DFT results

HfTi2S3Se3 (space group P3m1) / rVV10 / ΔH$_{f}$: -1.3 eV/atom
rhombohedral ordered HgS$_{0.5}$Se$_{0.25}$Te$_{0.25}$ (space group R3m, no. 160) / vdW-DF3-opt2 / ΔH$_{f}$: -0.1 eV/atom
tetragonal NaZn$_{2}$AlO$_{4}$ (space group I$\bar{4}$2m, no. 121) / HSE06 / ΔH$_{f}$: -2.1 eV/atom
BaCu2TiTe3Se (space group P1) / PET-OMat-S (machine-learned potential) / ΔH$_{f}$: -0.7 eV/atom